At the DFT-HSE06 level, a Mg-for-Ti substitution in As1 Rh1 Ti1 (P31m) (on 1 of 9 sublattice sites) shows a density of states within about 0.4 eV of the Fermi energy of 0.418 states/eV per atom.
At the optB88-vdW level, a Se-for-S substitution (site 3 of 4) in Pt1 S1 Te1 (Pm) (on 1 of 16 sublattice sites) shows a density of states within about 0.4 eV of the Fermi energy of 0.353 states/eV per atom.
At the DFT-HSE06 level, a neutral Si vacancy in BaMg4Ge2Si (P4/mmm) (32-atom cell) shows a density of states within about 0.4 eV of the Fermi energy of 0.192 states/eV per atom.
According to DFT-HSE06, a Mo-for-Mn substitution in Ge2 Mn1 Sc2 (P4/mbm) (on 1 of 6 sublattice sites) (remark: not the ground state) has a density of states within about 0.4 eV of the Fermi energy of 0.387 states/eV per atom, a spin polarisation in the vicinity of the Fermi level of 8.80 %, a M_tot per cell of 20.91 μB and a largest local magnetic moment (spin contribution) of 4.356 μB.
At the DFT-HSE06 level, a neutral N vacancy (site 1 of 2) in Hf3NbMo2N6 (R3) (48-atom cell) shows a density of states within about 0.4 eV of the Fermi energy of 0.221 states/eV per atom.
At the optPBE-vdW level, Fe6 Ni5 Pt1 (Cmmm) shows a density of states within about 0.4 eV of the Fermi energy of 0.837 states/eV per atom, a spin polarisation in the vicinity of the Fermi level of -37.03 % and a largest local magnetic moment (spin contribution) of 2.680 μB.
At the DFT-r2SCAN level, Ca3 O12 Sb1 Ti5 (Cm) (middle dopant pair) shows a density of states within about 0.4 eV of the Fermi energy of 0.364 states/eV per atom and a pair interaction energy (negative = attractive) of 0.347 eV.
According to DFT-HSE06, a P-for-C substitution (next to 3 Ge and 1 Si) in C1 Ge3 Si1 (Cm) (on 1 of 6 sublattice sites) has a density of states within about 0.4 eV of the Fermi energy of 0.093 states/eV per atom.